Calculated properties

Fe2Zn13S6Se9 (space group P1), dopants close together / PBEsol+DMFT / largest lasting moment of a d shell in the paramagnet: 3.836 μB / largest instantaneous moment of a d shell: 3.862 μB